Within r²SCAN+rVV10, the reaction LaCp3 → C15H14La* + H* (by C-H scission, on the surface's metal atoms; LaCp3 = tris(cyclopentadienyl)lanthanum) at a full inhibitor layer of aniline (bound by aniline → C6H6N* + ½ H2; 4.5 per nm²) on pristine TiN(100) (1.78 nm² surface unit cell) (remark: other bonds change too) is found to have a transition-state Bader charge of the reacting C atom of -0.47 e and a transition-state Bader charge of the reacting H atom of 0.39 e.